At the MACE-MPA-0+D3(BJ) (machine-learned potential) level, NaBa₄Sb₃O [I4/mcm] shows a ΔEf of -1.37 eV/atom.
At the SevenNet-0 (machine-learned potential) level, Sc₃InYN₅ [R3m] shows a ΔEf of -1.45 eV/atom.
At the PBE level, Ge₃SSeTe [I4mm] shows a ΔEf of -0.14 eV/atom.
At the rev-vdW-DF2 level, GePb₂C₂ [R3m] shows a ΔEf of 1.08 eV/atom.
At the PBEsol level, Y5ScTa2O14 [C2/m] shows a ΔEf of -3.45 eV/atom.
At the r2SCAN level, ScAu₂NiO₄ [P3̄m1] (remark: not the ground state; doubtful: it includes the strain energy of another functional's geometry) shows a ΔEf of -1.59 eV/atom.
According to PBEsol+D3(BJ), ordered Ge₀.₅Si₀.₅O₂ [P6̄m2] (remark: doubtful: it includes the strain energy of another functional's geometry) has a ΔEf of -2.08 eV/atom.
According to PBE, Mn4Ir3RhSi4 [Pm] has a ΔEf of -0.55 eV/atom.
At the PBE level, RuCu2Al6 [Cmmm] (remark: doubtful: it includes the strain energy of another functional's geometry) shows a ΔEf of -0.23 eV/atom.
At the r2SCAN level, TaGeC2 [P3m1] (P3m1 order with 25% unlike pairs) shows a ΔEf of 0.17 eV/atom.
According to PBE, Ni₉In₃C [P4/mmm] has a ΔEf of -0.06 eV/atom.
According to PET-OMat-S (machine-learned potential), orthorhombic NiGe [Pnma] has a ΔEf of -0.29 eV/atom.
According to MACE-MPA-0 (machine-learned potential), MnAuSb [P4/nmm] (remark: not the ground state) has a ΔEf of 0.18 eV/atom.
According to MACE-MPA-0 (machine-learned potential), Sc₂AlP₃ [P6̄m2] has a ΔEf of -0.98 eV/atom.
At the r2SCAN level, Ac₂ZnGe [Fm3̄m] shows a ΔEf of -0.46 eV/atom.
According to SevenNet-0 (machine-learned potential), Li₃Al₂Bi₂ [C2/m] has a ΔEf of -0.22 eV/atom.